First-principles data

Within HSE06, pyrochlore Gd2Hf2O7 is found to have a maximum on-site magnetic moment of 6.87 μB, a saturation magnetic polarisation Js of 0.00 T and an energetic preference for ferromagnetism over the lowest-lying alternative ordering of -1 meV per magnetic atom. tetragonal Cs2Te4O9 (I-42d, No. 122) was studied in r2SCAN, of the electrons alone, at long wavelengths, where its optical anisotropy Δn equals 0.003 and its n equals 1.969. Within r2SCAN, monoclinic Hg6Cd30BO36 (Cm, No. 8) (spin-paired calculation) is found to have a mean atomic volume of 13.4 A^3/atom. Within G0W0@r2SCAN, before the exciton, triclinic Te2O3F2 (P-1, No. 2) is found to have a calculated QP gap Eg (G₀W₀, no e–h interaction) of 5.34 eV. tetragonal Cs3Rb(O2)4 (I-42m, No. 121) was studied in r2SCAN, where its B0 equals 16 GPa. The (111) facet of cubic ThRu3C (Pm-3m, No. 221) was studied in r2SCAN+rVV10, where its work function Φ equals 4.30 eV. Substitutional calcium on the indium site (Ca_In) in cubic InGa7Sb8 (F-43m, No. 216) was studied in the study of a defect (r2SCAN+rVV10, against HSE06's band edges), where its defect formation energy at mid-gap under the most favorable growth conditions equals 2.15 eV and its defect formation energy at mid-gap on the lowest-energy site under the most favorable growth conditions equals 2.15 eV. Within r2SCAN+rVV10, Li2CdSiSe4 (I-4) is found to have a crystallographic density Dx of 4.09 g/cm^3, an energy above the lowest-energy combination of other phases of 7 meV per atom and an atomization energy per atom of 3.47 eV per atom. Within HSE06, monoclinic Bi3AsS6 (P21/m, No. 11) is found to have a calculated lowest direct bandgap of 1.18 eV. Within r2SCAN, tetragonal Nb5As4 (I4/m, No. 87) is found to have a B0 of 116 GPa. Na2HgSiSe4 (I-42m) was studied in r2SCAN+rVV10, where its crystallographic density Dx equals 5.20 g/cm^3, its energy above the lowest-energy combination of other phases equals 27 meV per atom and its atomization energy per atom equals 3.12 eV per atom. Within PBEsol, monoclinic Ru5Rh (Cm, No. 8) is found to have a B0 of 340 GPa.